We ran HSEsol on tetragonal Cu₁₆Hg₈PbSi₇Te₃₂ [P4̄2m] and found that its net spin moment is 0.00 μB/atom. We ran r2SCAN on monoclinic AsRbSe₂ [P2₁/c] and found that its net spin moment is 0.00 μB/atom.